Simulation summary

When a C interstitial defect in B1 lead sulfide is calculated with r2SCAN+rVV10, the closest carbon–sulfur distance, charge state +4 is 1.73 Å and the closest carbon–sulfur distance, charge state -1 is 1.70 Å.